NbHfF6 (Fm-3m, no. 225), +1% biaxial strain in the (111) plane by CHGNet 0.3.0 (machine-learned potential) -> energy relative to the unstrained structure 0.203 meV atom⁻¹, ⟨σ∥⟩ (tension positive) 0.091 GPa
TlRb2Cl5 (I4mm, no. 107) by PET-OMAD-S (machine-learned potential) -> volume 33.3 A^3/atom
Ga5In2PSb6 (R3m, no. 160), +3.6% uniaxial strain along [0001], other dimensions held by DFT-r2SCAN -> mean nearest-neighbor separation 2.664 Å, minimum distance from In to its nearest neighbors 2.780 Å, largest In–ligand distance in the first coordination shell 2.895 Å
SiO2 (P212121), -1% biaxial strain in the (010) plane by DFT-PBEsol -> hole effective mass (harmonic mean over directions) 1.847 m_0, energy relative to the unstrained structure 0.711 meV atom⁻¹, ⟨σ∥⟩ (tension positive) -0.362 GPa
AsS (Fm-3m) by HSE06+D3(BJ) -> Fermi-surface average of vF 13.40 10⁵ m/s
AlFeSc2C (P4/mmm, no. 123), at 6 GPa by DFT-PBEsol -> DOS within ~0.2 eV of EF 0.533 states/eV per atom
LuScO3 (R-3c, no. 167), on the lattice of YLuO3 by DFT-HSE06 -> computed band gap 4.30 eV
CoRh4Ni2Cu (P4mm) by PET-OMat-S (machine-learned potential) (remark: without LO-TO splitting) -> top zone-centre optical mode 256 cm⁻¹
WSBr4 (tungsten thiotetrabromide) (P-1, no. 2), at 2 GPa by DD-r2SCANH -> computed Eg^dir 2.423 eV
β-tin selenide (Cmcm, no. 63), -1.5% biaxial strain in the (001) plane by DFT-r2SCAN (remark: doubtful: the gap is so narrow that the bands may be inverted) -> hole effective mass (harmonic mean over directions) 0.097 m_0 [experiment: unstrained SnSe (orthorhombic, distorted NaCl, Pnma): hole mass = 0.15 m_e]
ordered Sn0.25Si0.25Ge0.5 (Amm2, no. 38) by DFT-r2SCAN -> ΔHf 0.07 eV/atom
SnTi2Hf2S10 (C2/m, no. 12), +1.6% biaxial strain in the (100) plane by HSE06+D3(BJ) -> computed band gap 1.26 eV
Hg2Ca3As4 (C2/m, no. 12) by DFT-PBEsol -> ΔHf -0.74 eV/atom
LaF3 (P63/mmc), +2% uniaxial strain along [0001] by GW (G₀W₀@PBEsol) -> computed Eg^dir 10.72 eV, median ħω of optical transitions 16.16 eV [experiment: unstrained LaF3 (P-3c1): band gap = 9.7 eV]
Pd2V (Immm, no. 71), +2% biaxial strain in the (010) plane by MEAM (force field) -> energy relative to the unstrained structure 5.166 meV atom⁻¹, ⟨σ∥⟩ (tension positive) 2.723 GPa
Ba2Cr4As4N (Pmmm), spins alternating (100) planes by SCAN+rVV10 -> net magnetization 0.08 μ_B/atom
PdTiSc2 (P4/mmm, no. 123), on the lattice of Sc2ZrPd by DFT-PBEsol -> Voigt–Reuss–Hill shear modulus 36.62 GPa, E_Hill 93.69 GPa, elastic stiffness c11 127.7 GPa, elastic stiffness c12 42.24 GPa, elastic stiffness c13 54.52 GPa, elastic stiffness c33 86.05 GPa
Ga3AlBSb5 (R3m) by BLYP -> DOS within ~0.2 eV of EF 0.035 states/eV per atom
La2Zr2S7 (Fd-3m) by SevenNet-l3i5 (machine-learned potential) -> bulk elastic modulus 75 GPa
GeBiSbTe4, isolated sheet by DFT (LDA) (remark: doubtful: it includes the strain energy of another functional's geometry) -> ΔHf -0.07 eV/atom
Pt5ScSb (P4/mmm, no. 123), at 4.5 GPa by DFT-r2SCAN -> DOS within ~0.2 eV of EF 0.145 states/eV per atom
AlCoSrO6 (P-31c, no. 163), on the lattice of SrCoGaO6 by DFT-PBEsol (remark: doubtful: two programs disagree under PBEsol) -> net magnetization 0.05 μ_B/atom
GaAgSO (C2, no. 5) by B1WC (remark: doubtful: a label or description may not fit the structure that was computed) -> computed band gap 1.07 eV
Cu2GeTe3 (copper germanium telluride) (Imm2, no. 44) by DFT-r2SCAN -> ΔHf -0.13 eV/atom [experiment: Cu2GeTe3 (phase not stated): formation enthalpy = -92 kJ/mol (298 K, EMF)]